DFT results

We ran ωB97X-D3(BJ) on gaseous InCl3(CO)⁻ (doublet, in loosely held pieces, anion of: carbonyltrichloroindium) and found that its Hirshfeld charge q(In) is 0.26 e, its charge on each chlorine atom by Hirshfeld partitioning is -0.41 e, its Hirshfeld Nα − Nβ for the In atom is 0.66 and its Hirshfeld ρs per Cl atom is 0.10.